DFT results

TiVRh (I4mm, tetragonal) by r2SCAN => net moment 0.00 μB/atom
RbHg2 (Imma, orthorhombic) by r2SCAN => net moment 0.00 μB/atom
Sr2ZnMoO6 (P21/c, monoclinic) by r2SCAN+U => net moment 0.00 μB/atom
Cs4EuBeTe4 (I222, orthorhombic) by PBE => net moment 0.70 μB/atom